Computed values

Within r2SCAN, Sc3As2Se (space group Immm) is found to have a D(E) averaged from about 0.2 eV below to about 0.2 eV above E_F of 0.311 states/eV per atom.
An isolated sheet of NbSSe3W (space group Pmn2_1) (3 layers) was studied in rVV10, where its D(E) averaged from about 0.2 eV below to about 0.2 eV above E_F equals 0.479 states/eV per atom.
Within PBEsol, a (100) film of WMo (about 8 Å thick, with Nb for the outermost Mo) is found to have a D(E) averaged from about 0.2 eV below to about 0.2 eV above E_F of 0.880 states/eV per atom.
B2 AuTm was studied in HSE06, where its D(E) averaged from about 0.2 eV below to about 0.2 eV above E_F equals 2.162 states/eV per atom, its DOS spin polarization near E_F equals -78.89 % and its largest single-site spin moment (m_max) equals 1.604 μB.
The (11-20) surface of TaNb2WC4 (space group R3m) (4.7 Å film) was studied in HSEsol, where its D(E) averaged from about 0.2 eV below to about 0.2 eV above E_F equals 0.426 states/eV per atom.
Within BEEF-vdW, UAs2 (space group P4/nmm) is found to have a D(E) averaged from about 0.2 eV below to about 0.2 eV above E_F of 1.595 states/eV per atom, a DOS spin polarization near E_F of 74.48 % and a largest single-site spin moment (m_max) of 1.556 μB. In experiments on UAs2 (P4/nmm), the ordered moment is 1.6 μB (for U, 4.2 K).
Within PBEsol, an intermetallic Pd3Au4(010) slab (space group Immm) (3.9 Å film) is found to have a D(E) averaged from about 0.2 eV below to about 0.2 eV above E_F of 0.810 states/eV per atom.
intermetallic ZrAgAl (space group P-6m2) was studied in r2SCAN, where its D(E) averaged from about 0.2 eV below to about 0.2 eV above E_F equals 0.580 states/eV per atom and its average v_F equals 4.068 10⁵ m/s.